DFT results

Rb₂N₂F in No. 12; DFT (PBEsol); average DOS within approximately ±0.4 eV of the Fermi level 0.404 states/eV per atom; frequency of the highest optical mode at Γ in the computed cell 1905 cm^-1
ordered In₀.₇₅Al₀.₂₅As₀.₇₅Sb₀.₂₅ in No. 25; sX-LDA (remark: doubtful: the gap is so narrow that the bands may be crossed or inverted); calculated lowest direct band-gap energy E_dir 0.153 eV
Nb₃Pd₂ in No. 139, biaxially strained by +3% in the (001) plane; HSEsol; calculated E_gap 0.00 eV
Ta5Si in R-3m; TM; formation enthalpy -0.11 eV per atom; vs measured: Ta5Si (phase not stated): formation enthalpy -135 kJ/mol, or -0.234 eV/atom (298 K)
AlAgSeS in No. 156; r²SCAN+SOC; hole eff. mass (directional harmonic avg.) 0.527 m_e
yttrium sulfide in No. 167; DD-r²SCANH; calculated lowest direct band-gap energy E_dir 4.238 eV; vs measured: Y2S3 (monoclinic, P21/m): band gap 2.58 eV
Hf₂TaIrO₈ in No. 35; DFT (PBEsol); atomic volume 11.9 Å^3/atom
PtAg₅ in No. 187; PET-MAD-S 1.6 (machine-learned potential); atomic volume 16.9 Å^3/atom
CSi7 in Amm2; PET-OMAD-S (machine-learned potential); atomic volume 17.2 Å^3/atom
BaMgAg₂Al in No. 119; HISS; calculated E_gap 0.00 eV
Ca₃SiO in No. 74, [010] axis strained by -3.6%, remaining dimensions unchanged; DFT (PBEsol) (remark: without LO-TO splitting); highest optical phonon frequency at Γ 461 cm^-1
Zr₄CP₃ in No. 221; DFT (PBEsol); formation enthalpy -1.14 eV per atom